Computed values

Q: What does rev-vdW-DF2 give for a single Se atom adsorbed on a suspended h-BN monolayer (remark: not checked against measurements)?
A: The formation energy when neutral (from solid Se) is 2.17 eV.

Task: estimate the r²SCAN on HSE06 geometries result for Al(Ga)-V(Ga) in wurtzite GaN (space group P6_3mc) (charge -1, spin 1, about C1 symmetry, nucleus: Ga with 4 N at 1.93 to 1.98 Å, 1.93 Å from the atom with the most spin).
Answer: quadrupole coupling eQVzz/h of ⁶⁹Ga 16.4 MHz and net spin on the atom (in its Voronoi cell) -0.007 electrons

Q: What does RPBE on r²SCAN geometries give for Mn on W's site at the top of the slip by 1/2[11-1] on (112) in W (space group Im-3m) (remark: not checked against measurements)?
A: The segregation energy (on the site nearest the fault plane, negative if bound) is -0.475 eV.

Q: What does r²SCAN give for Sc on Si's site next to interstitial C in 4H-SiC (space group P63mc) (4H polytype, charge +1, Cs symmetry, local vibrational mode: the only one, mainly a stretch of C-C)?
A: The harmonic wavenumber is 1765 cm-1, the harmonic wavenumber (¹³C in place of ¹²C at the defect's C) is 1731 cm-1 and the harmonic wavenumber (¹³C in place of ¹²C at a C 1.26 Å from the defect's C) is 1730 cm-1.

Task: estimate the BEEF-vdW on rescaled rev-vdW-DF2 geometries result for the As_Si defect 0.6 Å beneath the Co/Si-terminated (100) surface of CoSi (remark: the same calculation in rev-vdW-DF2 missed its lab check on pure metals; the clean slab may be magnetic).
Answer: substitution energy (As taken from gaseous AsH3 minus 3/2 H2, Si returned to solid Si) -0.10 eV

Q: What does PBEsol give for perovskite SrTiO3 with 1 Ba for Sr in 4 formula units ((111) film at 0% biaxial strain, space group Pm) (remark: not checked against measurements; for one orientation of the dopants)?
A: The strain energy relative to the stress-free cell is -0.2 meV per formula unit and the mean in-plane stress (positive if tensile) is 0.0 GPa.

Q: What does HSEsol give for V(O)-V(Zn) in InGaZnO4 (space group P2/m) (with its cations ordered, in its lowest form at each charge) (remark: not checked against measurements)?
A: The relaxation volume (charge +1, Fermi level at the valence band top) is 1.1 Å³ and the relaxation volume (charge +1, Fermi level at the conduction band bottom) is 4.7 Å³.

Task: estimate the HISS result for an interstitial O2 molecule in amorphous Ga-Zn oxide (Ga:Zn = 1:5) (at a site beside a void where it rests at charge 0 as a triplet O2 molecule, with O bonded to no metal, and O bonded to Zn at 2.47 Å) (remark: a learned potential made the glass; not checked against measurements, and a related check on crystals missed; one site in one model; includes a lasting rearrangement of the glass).
Answer: transition level below conduction band (0/-2) 1.51 eV and transition level below conduction band (-1/-2) 1.60 eV

Q: What does LC-ωPBE-D3(BJ)/SMD//B3LYP-D4 give for the aqueous wet-etch step in which water breaks the Ge-H bond of the germanium model cluster GeH(GeH3)F-H (3 further explicit waters, in pure water, associative path) (remark: this method missed its lab check; no saddle was found, so a constrained structure stands in for it)?
A: The Gibbs energy of the first transition state relative to the separated reactants (Ge-O forms, 25 °C) is 22.0 kJ/mol.

Q: What does r²SCAN give for a Zn atom (bonded to 3 O; 2.84 Å from the defect) at interstitial H (charge +1; as a hydroxyl; nearest metals In at 2.6 Å, In at 2.7 Å, In at 2.7 Å, Zn at 2.8 Å and Ga at 3.2 Å) in amorphous In-Ga-Zn oxide (In:Ga:Zn = 2:1:1) (remark: such values missed their lab check; a learned potential made the glass)?
A: The quadrupole coupling C_Q of ⁶⁷Zn is 60.3 MHz and the field-gradient asymmetry η is 0.40.

Q: What does r²SCAN give for Al_Si in an amorphous-SiO2 stack between TaN(001) electrodes carrying 4.0×10¹⁴ additional O per cm² (2.4 Å from the electrode's outer plane at interface 1, at a site bonded to 4 O, 8.0×10¹³ per cm²) (remark: one site in one model; the defect moves or rebonds away from this site; includes another atom's leaving its site; not checked against measurements)?
A: The formation energy at the electrode's Fermi level (against fcc Al and Si) is -1.15 eV.

Q: What does B2GP-PLYP-D3(BJ)//ωB97X-D3(BJ) give for the gas-phase ion-pair dissociation e⁻ + SbOF3 → SbF3⁺ + O⁻ + e⁻ (remark: not checked against measurements)?
A: The thermochemical threshold energy at 0 K is 12.50 eV.

Task: estimate the r²SCAN with semicore states result for a Ga atom (bonded to 4 O at 1.80 to 1.91 Å) in a-InGaZnO (In:Ga:Zn = 1:1:2) (defect-free, quenched sample 4) (remark: such values missed their lab check; a learned potential made the glass).
Answer: quadrupole coupling C_Q of ⁷¹Ga 19.8 MHz

Task: estimate the scalar-relativistic LDA result for the isolated neutral Cr–Mo diatomic system (lowest electronic state found, head-on collision, by centre-of-mass energy) (remark: not checked against measurements).
Answer: distance of closest approach (at 1 eV) 1.437 Å, distance of closest approach (at 3 eV) 1.400 Å, distance of closest approach (at 10 eV) 1.312 Å, distance of closest approach (at 30 eV) 1.178 Å, distance of closest approach (at 100 eV) 0.982 Å and distance of closest approach (at 300 eV) 0.791 Å

Q: What does collision-limit rate theory on ωB97M-V//ωB97X-D3(BJ) give for the gas-phase protolysis Co(tmeda)Cl2 + CH3OH → Co(tmeda)(CH3O)Cl + HCl (tmeda: tetramethylethylenediamine) (remark: this method missed its lab check on rates; no saddle was found, and the real rate may be far lower)?
A: The log10 of an upper bound on the rate constant in cm³ molecule⁻¹ s⁻¹ (100 °C, high-pressure limit) is -23.3, the log10 of an upper bound on the rate constant in cm³ molecule⁻¹ s⁻¹ (200 °C, high-pressure limit) is -20.4, the log10 of an upper bound on the rate constant in cm³ molecule⁻¹ s⁻¹ (300 °C, high-pressure limit) is -18.6 and the log10 of an upper bound on the rate constant in cm³ molecule⁻¹ s⁻¹ (400 °C, high-pressure limit) is -17.3.

Q: What does r²SCAN give for an In atom (with a share of the trapped electrons; neighbours O at 2.16, 2.34, 2.40 and 2.64 Å; nearest metal Ga at 2.94 Å; 2.52 Å from the defect) at an O vacancy holding one H (charge -1; as H on metal; the missing O was bonded to 1 In and 2 Ga; nearest metals Ga at 1.9 Å, In at 2.5 Å, Ga at 2.7 Å, In at 3.0 Å and In at 3.6 Å) in a-InGaZnO (In:Ga:Zn = 1:2:1) (remark: a learned potential made the glass; metals trap two of the electrons, and in HSE06 such forms are almost never as stable as charge +1; includes a lasting rearrangement of the glass)?
A: The gain of s electrons in the atom's sphere (relative to the same atom without the defect) is 0.32.